Simulation summary

S-adsorbed fcc Cu(110), 1 S atom per simulation cell, simulation cell covering 108 Å² of surface; DFT (r2SCAN); mean Cu–S bond distance across the interface between added atoms and substrate 2.37 Å